formula & symmetry & system & functional & remark & result & experimental value \\
\hline
Sc$_5$Al(1 1 0) slab & Cmmm, #65 & top layer half a layer of Sc, then Sc and Sc & r2SCAN & - & tensile surface stress averaged over directions 1.8 N/m & - \\
Ba$_{10}$Bi$_7$Sb$_3$O$_{30}$ & P$\bar{1}$, #2 & v$_\text{O}$, site 2i at 0.37 0.57 0.12, in the growth that favours it most & r2SCAN with HSE06 band edges & further charges may be stable & formation energy with Fermi level at valence band top (charge +2) -0.04 eV; formation energy with Fermi level at valence band top (charge 0) 0.82 eV; formation energy with Fermi level at valence band top (charge -1) 2.06 eV; formation energy with Fermi level at valence band top (charge -2) 3.07 eV & - \\
ThCr$_2$Ge$_2$(1 0 1) slab & I4/mmm, #139 & top layer half a layer of Th, then Cr & r2SCAN & - & work function 3.21 eV & - \\
Bi(TeO$_3$)I(2 1 0) slab & P2$_1$/c, #14 & top layer Bi, then BiTeO$_2$, from the bulk band edges & r2SCAN+rVV10 & - & electron affinity 2.87 eV & - \\
α-Zn2V2O7 & C2/c & Li on Zn's site & DD-RSH-CAM & - & transition level above valence band (+1/0) 1.71 eV; transition level below conduction band (+1/0) 4.10 eV; transition level above valence band (0/-1) 1.85 eV; transition level below conduction band (0/-1) 3.96 eV & - \\
Sc3VO6 & R-3 & (10-11) surface, ending in half a plane of V over O & r2SCAN+U & - & surface energy 2.09 J/m2 & - \\
ordered Mg$_{0.5}$Cd$_{0.5}$Te & I$\bar{4}$2d, #122 & Li$_\text{Mg}$, in the growth that favours it most & r2SCAN+rVV10 with HSE06 band edges & further charges may be stable & formation energy with Fermi level at valence band top (charge +1) 1.02 eV; formation energy with Fermi level at valence band top (charge 0) 1.00 eV; formation energy with Fermi level at valence band top (charge -1) 1.43 eV & - \\
monoclinic hafnium dioxide & - & (F$_\text{O}$–N$_\text{i}$) defect complex & PBE0 & F_O–N_i can rearrange into a lower defect & transition level above valence band (+4/+3) 1.14 eV; transition level above valence band (+3/+2) 2.25 eV; transition level above valence band (+2/0) 2.60 eV & - \\
PrPt$_4$B(10$\bar{1}$0) slab & P6/mmm, #191 & top layer PtB, then 4 Pt & r2SCAN & - & work function 5.37 eV & - \\
La$_6$MoO$_{12}$ & R$\bar{3}$, #148 & Mg$_\text{La}$, in the growth that favours it most & r2SCAN with HSE06 band edges & - & formation energy with Fermi level at valence band top (charge +2) 0.12 eV; formation energy with Fermi level at valence band top (charge +1) 0.81 eV; formation energy with Fermi level at valence band top (charge 0) 2.36 eV; formation energy with Fermi level at valence band top (charge -1) 3.39 eV & - \\
orthorhombic antimony(III) selenide & Pnma, #62 & As$_\text{Se}$, site 4c at 0.37 0.25 0.55 & HSE06 & - & transition level above valence band (+1/-1) 0.68 eV; transition level below conduction band (+1/-1) 0.76 eV & - \\
InSb$_2$S$_4$F(2 0 $\bar{1}$) slab & C2/m, #12 & top layer F, then In and, on the other side, top layer 2 S, then Sb & r2SCAN+rVV10 & - & mean surface energy 0.37 J/m²; mean tensile surface stress averaged over directions 0.5 N/m & - \\
Y$_6$MoO$_{12}$ & R$\bar{3}$, #148 & neutral v$_\text{O}$, site 18f at 0.04 0.18 0.89, O-rich & r2SCAN & - & unrelaxed formation energy 5.84 eV; change of net moment 0.0 μB & - \\
Cr$_2$Ga$_{0.5}$Ge$_{0.5}$C & P6$_3$/mmc, #194 & random substitutional alloy & r2SCAN & - & mean nearest neighbour distances (Cr–Ga) 2.66 Å; mean nearest neighbour distances (Cr–Ge) 2.65 Å; mean nearest neighbour distances (Ga–Ga) 2.94 Å; mean nearest neighbour distances (Ga–Ge) 2.98 Å; mean nearest neighbour distances (Ge–Ge) 3.04 Å & - \\
wurtzite AlN & P63mc & Y on Al's site next to a vacancy of Al & r2SCAN & Y_Al–v_Al can rearrange into a lower defect; v_Al can rearrange into a lower defect & binding energy (positive if they attract) (Y_Al(0) + v_Al(0) → Y_Al–v_Al(0)) 0.18 eV; binding energy (positive if they attract) (Y_Al(0) + v_Al(-1) → Y_Al–v_Al(-1)) 0.51 eV; binding energy (positive if they attract) (Y_Al(0) + v_Al(-2) → Y_Al–v_Al(-2)) 0.66 eV; binding energy (positive if they attract) (Y_Al(0) + v_Al(-3) → Y_Al–v_Al(-3)) 0.64 eV & - \\
TlFe$_2$S$_2$(0 4 1) slab & Cmcm, #63 & top layer S, then 2 Fe, from the bulk band edges & r2SCAN & - & electron affinity 3.91 eV & - \\
vanadium tetraphosphide(0 0 1) slab & C2/c, #15 & top layer 2 P, then V, from the bulk band edges & HSE06 & - & electron affinity 4.63 eV & - \\
TaVO$_5$(1 0 1) slab & Pnma, #62 & top layer half a layer of O, then Ta, from the bulk band edges & HSE06 & - & electron affinity 6.42 eV & - \\
IrAsS$_4$(1 0 0) slab & C2/m, #12 & top layer S, then S and IrAs & r2SCAN+rVV10 & - & cleavage energy 22.2 meV/Å²; tensile surface stress averaged over directions 0.2 N/m & - \\
4H-germanium(0001) slab & - & top layer Ge, then Ge, pattern: 1 of 2 that end so, from the bulk band edges & r2SCAN & - & ionization energy 4.71 eV & Ge (Fd-3m): ionisation energy = 4.9 eV (sum of gap and electron affinity) \\
ScAl7N8 & Cm & Al on Sc's site & DD-RSH-CAM & - & transition level above valence band (+1/0) 0.33 eV; transition level below conduction band (+1/0) 5.74 eV & - \\
NaYRuH$_6$ & F$\bar{4}$3m, #216 & v$_\text{Y}$ & HSE06 & further charges may be stable & transition level above valence band (+3/+2) 0.18 eV; transition level below conduction band (+3/+2) 3.77 eV; transition level above valence band (+2/+1) 1.02 eV; transition level below conduction band (+2/+1) 2.92 eV; transition level above valence band (+1/-1) 1.50 eV; transition level below conduction band (+1/-1) 2.44 eV & - \\
ScMnGe & P$\bar{6}$2m, #189 & dilute limit of S doping & r2SCAN & it replaces Ge & heat of solution at saturation 1.41 eV; change of volume -5.9 Å³ per solute atom & - \\
Cu$_2$CdSiTe$_2$Se$_2$ & Fmm2, #42 & v$_\text{Si}$ & HSE06 & - & transition level above valence band (-2/-3) 1.09 eV; transition level below conduction band (-2/-3) 0.09 eV & - \\
calcium ferrate(IV) & P2$_1$/c, #14 & - & r2SCAN & - & formation energy -2.27 eV/atom & - \\
Zn$_2$MoO$_4$(TeO$_3$) & P2$_1$, #4 & Al$_\text{Zn}$, site 2a at 0.02 0 0.26 & HSE06 & - & transition level above valence band (+1/0) 4.19 eV; transition level below conduction band (+1/0) 0.61 eV; transition level above valence band (0/-1) 4.30 eV; transition level below conduction band (0/-1) 0.50 eV & - \\
RhS$_2$O$_6$F$_2$ & P$\bar{1}$, #2 & - & HSE06 & - & calculated layer band gap 3.45 eV & - \\
La$_2$SnS$_5$ & Pbam, #55 & Sn$_\text{i}$ & r2SCAN with HSE06 band edges & further charges may be stable & transition level above valence band (+2/+1) 0.57 eV; transition level below conduction band (+2/+1) 0.02 eV; transition level above valence band (+1/0) 0.59 eV; transition level below conduction band (+1/0) 0.01 eV & - \\
LaNiSi2 & Cmcm & neutral La vacancy, La-rich & r2SCAN & - & formation energy 4.92 eV & - \\
ZrFe2Zn20 & Fd-3m & (100) surface, ending in Zn over Fe2Zn (out of Fe2Zn2) and Zn & r2SCAN & - & work function 4.32 eV & - \\
barium monoaluminate(0 0 1) slab & P2$_1$2$_1$2$_1$, #19 & top layer Al$_2$O$_3$, then Al$_2$O$_3$, from the bulk band edges & HSE06 & - & ionization energy 7.72 eV & - \\
Al$_6$Ge$_5$(0001) slab & R$\bar{3}$c, #167 & top layer Ge, then 3 Al & r2SCAN & - & surface energy 0.87 J/m2 & - \\